DFT results

When Sb at the Te position in PtSeTe (P3m1, No. 156) (1/9 substitution) is calculated with PET-MAD-S 1.6 (machine-learned potential) (remark: doubtful: it relaxed to a cell whose proportions differ from the given one's by over 8%), the substitution energy is -0.02 eV.

When As at the Se position (next to 3 Sn) in a sheet of Sn2TiSe6 (1/18 substitution) is calculated with PBEsol, the substitution energy is 1.40 eV.

When N at the O position in Bi2SrO6 (P-31m, No. 162) (1/18 substitution) is calculated with AM05 (remark: doubtful: it includes the strain energy of another functional's geometry), the substitution energy is 4.52 eV.

When Sb at the Se position (next to 1 Pt and 2 Sn) in PtSnSe4 (P2/m, No. 10) (1/16 substitution) is calculated with rev-vdW-DF2, the substitution energy is 0.86 eV.

We ran r2SCAN on Ga substituting for Si (site 1 of 5) in SnSi5C6 (Pm) (1 in 10) (remark: doubtful: it includes the strain energy of another functional's geometry) and found that its substitution energy is 2.33 eV.

When Si at the P position (site 2 of 2) in Ga3P2As (P3m1, No. 156) (1/8 substitution) is calculated with PET-OMat-S (machine-learned potential), the substitution energy is 1.37 eV.

When a substitutional Pb dopant in molybdenum (Im-3m, No. 229) (1/32 substitution) is calculated with PBEsol, the substitution energy is 1.99 eV.

When W substituting for Mo (site 2 of 2) in δ-MoN (P63mc) (1 in 16) is calculated with PBEsol, the substitution energy is 0.37 eV.

We ran r2SCAN on S at the As position (site 3 of 4) in AlGa5As6 (R3, No. 146) (1/12 substitution) and found that its substitution energy is 0.49 eV.

When Mg at the Li position in Cr3LiO8 (Pnnm, No. 58) (1/4 substitution) is calculated with PBEsol (remark: not the ground state), the substitution energy is -1.21 eV.

We ran LDA on As at the Ge position (3-fold site) in SnSi2CGe2 (P3m1, No. 156) (at a (0001) biaxial strain of -2% (ordered structure's axes), site fraction 1/8) (remark: doubtful: it includes the strain energy of another functional's geometry) and found that its substitution energy is 0.32 eV.

We ran WC on Fe at the Ru position in Al6Cu2Ru (P-3m1, No. 164) (1/4 substitution) (remark: doubtful: it includes the strain energy of another functional's geometry) and found that its substitution energy is 0.76 eV.

When Fe at the Co position (site 1 of 2) in Co4RuSi10 (C2/m, No. 12) (1/8 substitution) is calculated with LDA (remark: doubtful: it includes the strain energy of another functional's geometry), the substitution energy is 0.48 eV.

When Cd at the Zn position (next to 3 Se and 1 Te) in Zn2SeTe (P3m1, No. 156) (1/18 substitution) is calculated with PBEsol+D3 (remark: doubtful: it includes the strain energy of another functional's geometry), the substitution energy is 0.00 eV.

When In at the Ge position (5-fold site) in IrLaGe3 (I4mm, No. 107) (1/15 substitution) is calculated with PET-OMAD-S (machine-learned potential), the substitution energy is 0.73 eV.

When Sb at the Te position (site 3 of 3) in W2SeTe3 (P3m1, No. 156) (1/12 substitution) is calculated with r2SCAN (remark: doubtful: it includes the strain energy of another functional's geometry), the substitution energy is 1.28 eV.